Calculated properties

Sb4S3 (R-3m); r²SCAN (remark: doubtful: it includes the strain energy of another functional's geometry); formation energy -0.14 eV/atom
TaW2B4 (Immm); GGA-PBEsol; mean atomic volume 9.7 A^3/atom
ZnBi2 (P-3m1); GGA-PBEsol; mean atomic volume 26.7 A^3/atom
HfMoS3Te (P3m1); RPA@r2SCAN; formation energy -0.92 eV/atom